## HfTa3Zn8 (No. 156)
DFT (PBEsol) results
density: 11.69 g/cm³
mean distance to the nearest neighbour: 2.594 Å
lattice constant a: 5.027 Å
lattice constant c: 8.075 Å
mean distance from the Ta site to its 16 nearest neighbours: 2.956 Å

## BaCaZn2 (No. 160)
r2SCAN meta-GGA results
density: 3.803 g/cm³
mean distance to the nearest neighbour: 2.938 Å
mean distance from the Ca site to its 6 nearest neighbours: 3.122 Å

## Ag2CuK2PdS4 (No. 8)
r2SCAN meta-GGA results
remark: doubtful: the cell's symmetry or starting geometry may have kept it from a lower structure
density: 4.783 g/cm³
mean distance to the nearest neighbour: 2.557 Å
lattice constant a: 11.40 Å
lattice constant b: 3.508 Å
lattice constant c: 10.28 Å
β of the conventional cell: 91.12 °

## Cr7Te8 (C2/m)
DFT (PBEsol) results
density: 6.971 g/cm³
mean distance to the nearest neighbour: 2.720 Å
lattice constant a: 11.97 Å
lattice constant b: 7.985 Å
lattice constant c: 9.106 Å
β of the conventional cell: 130.7 °

## CaMoO4 (P4/nbm)
HSE06 hybrid DFT results
density: 4.258 g/cm³
mean distance to the nearest neighbour: 1.888 Å
lattice constant a: 5.620 Å
lattice constant c: 4.940 Å
mean distance from the Ca site to its 6 nearest neighbours: 2.476 Å
experiment: CaMoO4 (powellite, I41/a): density = 4.22 g/cm³

## Ge3Pt5Si5W2 (No. 160)
DFT (PBEsol) results
density: 12.31 g/cm³
mean distance to the nearest neighbour: 2.530 Å
lattice constant a: 3.002 Å
lattice constant c: 88.19 Å
mean distance from the W site to its first shell of neighbours: 2.673 Å

## Se2W (No. 166)
r2SCAN+D3(BJ) results
density: 9.305 g/cm³
mean distance to the nearest neighbour: 2.544 Å
lattice constant a: 3.315 Å
lattice constant c: 38.45 Å
mean distance from the W site to its 6 nearest neighbours: 2.544 Å
experiment: Se2W (P63/mmc): density = 9.32 g/cm³

## BaGa2GeO6 (No. 148)
r2SCAN meta-GGA results
density: 5.323 g/cm³
mean distance to the nearest neighbour: 2.002 Å
lattice constant a: 5.059 Å
lattice constant c: 18.80 Å
mean distance from the Ga site to its 3 nearest neighbours: 1.947 Å

## GaN7Sc5Y (No. 160)
r2SCAN meta-GGA results
density: 4.918 g/cm³
mean distance to the nearest neighbour: 2.250 Å
lattice constant a: 3.213 Å
lattice constant c: 54.53 Å
mean distance from the Y site to its 6 nearest neighbours: 2.351 Å

## Cd3S2Se3Sn2 (No. 160)
r2SCAN meta-GGA results
density: 6.164 g/cm³
mean distance to the nearest neighbour: 2.841 Å
lattice constant a: 4.056 Å
lattice constant c: 49.67 Å
mean distance from the Cd site to its 6 nearest neighbours: 2.818 Å

## Al2C2Ta (No. 15)
r2SCAN meta-GGA results
density: 7.328 g/cm³
mean distance to the nearest neighbour: 2.073 Å
lattice constant a: 5.365 Å
lattice constant b: 8.693 Å
lattice constant c: 5.387 Å
β of the conventional cell: 110.9 °

## AlIn3Pt4 (No. 139)
DFT (PBEsol) results
density: 14.29 g/cm³
mean distance to the nearest neighbour: 2.754 Å
lattice constant a: 4.461 Å
lattice constant c: 13.45 Å
mean distance from the Al site to its 8 nearest neighbours: 2.717 Å